Simulation summary

the aqueous cleavage of the In-N bond of In(OH)F(H2O)-NHIn(OH)2(H2O) (a cluster model of InN) by HF (3 further explicit waters, etchant at 1 mol/L, a path on which the metal first binds the new group) was studied in LC-ωPBE-D3(BJ)/SMD//B3LYP-D4 (remark: this method missed its lab check; the metal has fewer neighbors than in many solids, so may react far more easily than its film; the metal may hold too few waters; ωB97M-V's barriers on metals are below measured ones; forms with a further bridge, which can be much lower, were left out), where its Δ‡G at 25 °C (greatest increase from the reactants or any preceding local minimum) equals 68.9 kJ mol⁻¹ and its common logarithm of the transition-state theory (TST) rate per bond per second in 1 molar etchant at 25 °C equals 0.7.
germanium–germanium bond cleavage of Ge(OH)3–GeH3 by HF with H3O⁺ in water, modelling germanium (3 further explicit waters, etchant at 1 mol/L, its parts already together, an alternative to the lowest path found, associative path) was studied in ωB97M-V/SMD//B3LYP-D4 (remark: this method missed its lab check; ωB97M-V's barriers for Ge and SiGe are far above those from measured etch rates), where its Δ‡G at 25 °C (greatest increase from the reactants or any preceding local minimum) equals 179.4 kJ mol⁻¹.